First-principles data

At the r2SCAN+rVV10 level, a-O-Li-Ta (20 at.% Li and 20 at.% Ta, balance O) (remark: a learned potential made the glass) shows a harmonic specific heat at 500 K of 0.466 J/g·K and a harmonic specific heat at 600 K of 0.483 J/g·K.